{"formula": "4H-SZn", "case": "substitutional Sb impurity at the S site (site 2 of 2), 1/16 substitution", "xc": "r2SCAN+rVV10", "remark": "doubtful: the moment doesn't fit the electron count, so bands are partly filled on this k-mesh", "total spin magnetic moment of the cell [Bohr magnetons]": 0.778, "largest atomic spin magnetic moment [Bohr magnetons]": 0.207}
{"formula": "RhNi3Se8", "sg": "P-3m1", "case": "sheet, 1 layer", "xc": "HSE06+D3(BJ)", "DOS near EF (about ±0.2 eV) [states/eV per atom]": 0.225}
{"formula": "SrAu2ZnSn", "sg": "I-4m2", "case": "(100) surface, 6.6 Å film", "xc": "r2SCAN+SOC", "vacuum work function [eV]": 3.84}
{"formula": "Mn3AuN", "sg": "Pm-3m", "case": "C substituting for N, 1 in 8", "xc": "r2SCAN", "remark": "not the ground state", "DOS near EF (about ±0.4 eV) [states/eV per atom]": 0.285, "spin polarization ratio near the Fermi energy [%]": -9.98, "total spin magnetic moment of the cell [Bohr magnetons]": 87.51, "largest atomic spin magnetic moment [Bohr magnetons]": 3.472}
{"formula": "vanadium molybdenum germanide (V2MoGe6)", "sg": "C222", "case": "(001)-oriented surface, d_slab = 6.6 Å", "xc": "HSE06", "magnetic moment per atom [μB per atom]": 0.43}
{"formula": "intermetallic ZrNbFeCo3", "sg": "R3m", "xc": "PET-OMat-S (machine-learned potential)", "formation energy from the elements [eV/atom]": -0.22}
{"formula": "InGa2As2Sb", "sg": "I-4m2", "case": "(100) surface, 6.3 Å film", "xc": "r2SCAN", "CBM depth below vacuum [eV]": 4.58}
{"formula": "titanium platinum selenide (TiPt4Se10)", "sg": "P-3m1", "case": "neutral Pt-site vacancy (site 1 of 2), relative to the pure elements, supercell of 45 atoms", "xc": "PET-OMat-S (machine-learned potential)", "remark": "doubtful: it includes the strain energy of another functional's geometry", "formation enthalpy [eV]": 3.09}
{"formula": "half-Heusler GePtTi", "sg": "F-43m", "case": "substitutional Zr impurity at the Pt site, 1/8 substitution", "xc": "rSCAN", "total spin magnetic moment of the cell [Bohr magnetons]": 4, "largest atomic spin magnetic moment [Bohr magnetons]": 0.674}
{"formula": "HgAlSCl", "sg": "P3m1", "xc": "r2SCAN", "remark": "doubtful: it relaxed to a cell whose proportions differ from the given one's by over 8%", "computed min. direct gap [eV]": 2.256}
{"formula": "D022 Pd3V", "sg": "I4/mmm", "xc": "PBEsol", "remark": "not the ground state", "unit-cell edge length a [Å]": 3.814, "lattice parameter c [Å]": 7.705, "density [g/cm3]": 10.97, "average nearest-neighbour interatomic distance [Å]": 2.697, "shortest nearest-neighbor distance [Å]": 2.697, "observed": "a = 3.847, c = 7.753 Å (D022)"}
{"formula": "hafnium titanium bismuth phosphide (Hf3TiBi2P2)", "sg": "P3m1", "xc": "PET-MAD-S 1.6 (machine-learned potential)", "formation energy from the elements [eV/atom]": -0.90}